DFT results

| compound | method | remark | ΔH_298K for the reaction [eV] |
|---|---|---|---|
| reaction Mo(C6H6)(CO)3(g) → Mo(s) + C6H6(g) + 3 CO(g) | CCSD(T) with measured sublimation enthalpies | - | 0.75 |
| the reaction RuCp2(g) + 10 (CH3)2NNH2(g) → Ru(s) + 10 CH3NCH2(g) + 10 HCN(g) + 15 H2(g) | ωB97M-V with measured sublimation enthalpies | this method missed its lab check | 12.80 |